First-principles data

TiCsO6Cl [P312]
functional: LDA
volume: 14.7 Å^3/atom

Th3P4-type Hf3N4, under uniaxial strain of -3% in the [110] direction
functional: PBEsol
remark: doubtful
static dielectric constant ε_0: 35.0
experiment: Hf3N4 (amorphous): static permittivity = 30 (film, grown by atomic layer deposition)

Bi2HfBa [R-3m], (0001) biaxial strain, ε = +2%
functional: r2SCAN
out-of-plane strain normal to (0001): -1.821 %

MgB2Se2S2 [Cm]
functional: r2SCAN
one-third of the trace of the high-frequency dielectric tensor: 5.473
direction-averaged n(0): 2.339

Au6InSn [Fm-3m]
functional: PET-OMat-S (machine-learned potential)
remark: without LO-TO splitting
ω_max(Γ): 121 cm^-1

AlZnCuAg [F-43m]
functional: PET-OMat-S (machine-learned potential)
formation enthalpy: -0.06 eV atom⁻¹

AlWSr2O6 [Fm-3m]
functional: PET-MAD-S 1.6 (machine-learned potential)
volume: 11.6 Å^3/atom

Ta2AsP [Pmc2_1]
functional: PET-OMAD-S (machine-learned potential)
bulk modulus: 171 GPa

In3SbP2As2 [Amm2], fixed In3GaP2As2 cell
functional: HSE06
electronic DOS in a window of about ±0.2 eV centered on the Fermi energy: 0.192 states/eV per atom

Ir6Zn3Zr2Al [Immm]
functional: PET-OMat-S (machine-learned potential)
G_H: 80.85 GPa
Young's modulus E in the Hill approximation: 213.9 GPa
maximum zone-centre phonon frequency ω_max of the modelled cell: 326.4 cm^-1
mixing energy relative to Ir2ZnAl and Ir2ZnZr in the Fm-3m structure: -13.29 meV atom⁻¹
VRH Poisson's ratio: 0.323
speed of sound (longitudinal, polycrystalline): 4.673 km s⁻¹

LaYAgCu [P4mm]
functional: PBEsol
Debye temperature (elastic): 205.6 K

AlGaSc2N4 [P2/m], uniaxial ε_[100] = +2%, ε_⊥ = 0
functional: B3PW91
remark: doubtful: the step to a band edge, which was taken from another method's bands, may not hold here
calculated E_gap: 2.69 eV